orthorhombic SiSn in Imm2, uniaxially strained by -2% along [100]; GFN1-xTB (tight binding); strain energy 2.600 meV per atom; stress along the uniaxial loading direction (positive for tension) -1.442 GPa